First-principles data

At the r2SCAN meta-GGA level, an O atom (bonded to 3 In; 2.63 Å from the defect) at an O vacancy holding one H (charge -1; as H on metal; the missing O was bonded to 1 In and 2 Ga; nearest metals Ga at 1.6 Å, In at 1.7 Å, Ga at 2.1 Å, In at 3.5 Å and In at 3.6 Å) in amorphous In-Ga-Zn-O (In:Ga:Zn = 4:1:1) (remark: not checked against measurements; a learned potential made the glass; it may ionize in a larger cell; metals trap two of the electrons, and in HSE06 such forms are almost never as stable as charge +1; without the cell's charged background, about 0.2 eV higher per unit of positive charge; with the core hole its sign may differ) shows an O 1s BE shift (initial state only) vs. mean O BE of the defect-free film of 0.17 eV and a ΔEB(O 1s, initial state) with respect to the same site in the defect-free cell of 0.02 eV.
According to r2SCAN meta-GGA, an O atom (bonded to 3 Ga; 3.84 Å from the defect) at an O vacancy (charge 0; the missing O was bonded to 1 In and 2 Ga; nearest metals Ga at 1.5 Å, In at 1.8 Å, Ga at 2.3 Å, Ga at 3.2 Å and Ga at 3.4 Å) in In-Ga-O in the amorphous phase (In:Ga at. ratio 1:5) (remark: not checked against measurements; a learned potential made the glass; with the core hole its sign may differ) has an O 1s BE shift (initial state only) vs. mean O BE of the defect-free film of 0.91 eV and a ΔEB(O 1s, initial state) with respect to the same site in the defect-free cell of 0.20 eV.
At the r2SCAN meta-GGA level, an O atom (bonded to 4 In; 3.44 Å from the defect) at interstitial H (charge +1; as a hydroxyl; nearest metals Zn at 2.5 Å, In at 2.6 Å, In at 2.7 Å, In at 2.9 Å and In at 3.1 Å) in amorphous In-Zn oxide (In:Zn = 5:1) (remark: not checked against measurements; a learned potential made the glass; without the cell's charged background, about 0.2 eV higher per unit of positive charge; with the core hole its sign may differ) shows an O 1s BE shift (initial state only) vs. mean O BE of the defect-free film of 0.08 eV and a ΔEB(O 1s, initial state) with respect to the same site in the defect-free cell of -0.15 eV.
At the r2SCAN meta-GGA level, an O atom (bonded to 2 Ga and 2 Zn; 2.68 Å from the defect) at an O vacancy holding two H (charge +2; as one H on metal and a hydroxyl; the missing O was bonded to 1 In, 1 Ga and 2 Zn; nearest metals Zn at 1.9 Å, Zn at 2.0 Å, Ga at 2.2 Å, In at 2.4 Å and Ga at 3.5 Å) in amorphous In-Ga-Zn-O (In:Ga:Zn = 1:4:1) (remark: not checked against measurements; a learned potential made the glass; the structure isn't a minimum in HSE06; without the cell's charged background, about 0.2 eV higher per unit of positive charge; with the core hole its sign may differ) shows an O 1s BE shift (initial state only) vs. mean O BE of the defect-free film of 0.34 eV and a ΔEB(O 1s, initial state) with respect to the same site in the defect-free cell of 0.27 eV.
According to r2SCAN meta-GGA, an O atom (bonded to 1 In and 2 Ga; 3.82 Å from the defect) at interstitial H (charge +1; as a hydroxyl; nearest metals Ga at 2.5 Å, Ga at 2.6 Å, Ga at 2.8 Å, Ga at 2.9 Å and In at 3.1 Å) in In-Ga-O in the amorphous phase (In:Ga at. ratio 1:2) (remark: not checked against measurements; a learned potential made the glass; includes a lasting rearrangement of the glass; without the cell's charged background, about 0.2 eV higher per unit of positive charge; with the core hole its sign may differ) has an O 1s BE shift (initial state only) vs. mean O BE of the defect-free film of -0.09 eV and a ΔEB(O 1s, initial state) with respect to the same site in the defect-free cell of 0.24 eV.
According to r2SCAN meta-GGA, an O atom (bonded to 4 Zn; 3.41 Å from the defect) at interstitial H (charge +1; as a hydroxyl; nearest metals Zn at 2.4 Å, Zn at 2.4 Å, Zn at 2.5 Å, Zn at 2.6 Å and Zn at 2.8 Å) in Ga-Zn-O in the amorphous phase (Ga:Zn at. ratio 1:5) (remark: not checked against measurements; a learned potential made the glass; includes a lasting rearrangement of the glass; without the cell's charged background, about 0.2 eV higher per unit of positive charge; with the core hole its sign may differ) has an O 1s BE shift (initial state only) vs. mean O BE of the defect-free film of -0.35 eV and a ΔEB(O 1s, initial state) with respect to the same site in the defect-free cell of -0.09 eV.
According to r2SCAN meta-GGA, an O atom (bonded to 2 In and 1 Zn; 3.26 Å from the defect) at an O vacancy holding one H (charge -1; as H on metal; the missing O was bonded to 3 In and 1 Zn; nearest metals Zn at 1.8 Å, In at 1.9 Å, Zn at 2.0 Å, In at 2.8 Å and In at 3.7 Å) in In-Zn-O in the amorphous phase (In:Zn at. ratio 1:3) (remark: not checked against measurements; a learned potential made the glass; it may ionize in a larger cell; metals trap two of the electrons, and in HSE06 such forms are almost never as stable as charge +1; includes a lasting rearrangement of the glass; without the cell's charged background, about 0.2 eV higher per unit of positive charge; with the core hole its sign may differ) has an O 1s BE shift (initial state only) vs. mean O BE of the defect-free film of -0.24 eV and a ΔEB(O 1s, initial state) with respect to the same site in the defect-free cell of 0.22 eV.
At the r2SCAN meta-GGA level, an O atom (neighbours Zn at 1.94 Å (which has 4 O), Zn at 1.96 Å (3 O), In at 2.26 Å (5 O), In at 2.32 Å (6 O); 2.61 Å from the defect) at an O vacancy holding one H (charge +1; as H on metal; the missing O was bonded to 4 Zn; nearest metals Zn at 1.9 Å, Zn at 1.9 Å, Zn at 2.0 Å, Zn at 2.5 Å and Zn at 3.5 Å) in In-Zn-O in the amorphous phase (In:Zn at. ratio 1:2) (remark: not checked against measurements; a learned potential made the glass; without the cell's charged background, about 0.2 eV higher per unit of positive charge; with the core hole its sign may differ) shows an O 1s BE shift (initial state only) vs. mean O BE of the defect-free film of 0.21 eV and a ΔEB(O 1s, initial state) with respect to the same site in the defect-free cell of 0.17 eV.
According to r2SCAN meta-GGA, an O atom (neighbours Ga at 1.92 Å (which has 4 O), Ga at 2.00 Å (4 O), Ga at 2.01 Å (5 O), Ga at 2.34 Å (5 O); 2.07 Å from the defect) at an O vacancy (charge +2; the missing O was bonded to 3 Ga; nearest metals Ga at 1.7 Å, Ga at 2.1 Å, Ga at 2.8 Å, Ga at 3.1 Å and Ga at 3.6 Å) in non-crystalline Ga2O3 (remark: not checked against measurements; a learned potential made the glass; includes a lasting rearrangement of the glass; without the cell's charged background, about 0.2 eV higher per unit of positive charge; with the core hole its sign may differ) has an O 1s BE shift (initial state only) vs. mean O BE of the defect-free film of 1.23 eV and a ΔEB(O 1s, initial state) with respect to the same site in the defect-free cell of 1.34 eV.
At the r2SCAN meta-GGA level, an O atom (bonded to 2 In, 1 Ga and 1 Zn; to 1 In, 1 Ga and 1 Zn without the defect; 3.20 Å from the defect) at an O vacancy (charge 0; the missing O was bonded to 1 In, 1 Ga and 2 Zn; nearest metals Ga at 1.3 Å, Zn at 1.8 Å, Zn at 1.9 Å, In at 2.4 Å and In at 3.3 Å) in amorphous In-Ga-Zn oxide (In:Ga:Zn = 2:3:1) (remark: not checked against measurements; a learned potential made the glass; with the core hole its sign may differ) shows an O 1s BE shift (initial state only) vs. mean O BE of the defect-free film of -0.24 eV and a ΔEB(O 1s, initial state) with respect to the same site in the defect-free cell of 0.09 eV.
At the r2SCAN meta-GGA level, an O atom (neighbours Ga at 1.82 Å (which has 4 O), Zn at 2.00 Å (4 O), In at 2.16 Å (5 O), In at 2.40 Å (6 O)) in amorphous In-Ga-Zn-O (In:Ga:Zn = 2:1:2) (defect-free quenched configuration #7) (remark: not checked against measurements; a learned potential made the glass) shows an O 1s BE shift (initial state only) vs. mean O BE of the defect-free film of 0.33 eV.
According to r2SCAN meta-GGA, an O atom (bonded to 2 In, 1 Ga and 1 Zn; 3.48 Å from the defect) at an O vacancy with one H 2.6 Å away (charge -1; as H on metal; the missing O was bonded to 3 In; the metals nearest to the vacant site are In at 1.7 Å, In at 1.8 Å, In at 2.3 Å, In at 3.1 Å and Ga at 3.4 Å) in amorphous In-Ga-Zn-O (In:Ga:Zn = 2:1:1) (remark: not checked against measurements; a learned potential made the glass; it may ionize in a larger cell; metals trap two of the electrons, and in HSE06 such forms are almost never as stable as charge +1; without the cell's charged background, about 0.2 eV higher per unit of positive charge; with the core hole its sign may differ) has an O 1s BE shift (initial state only) vs. mean O BE of the defect-free film of -0.01 eV and a ΔEB(O 1s, initial state) with respect to the same site in the defect-free cell of 0.17 eV.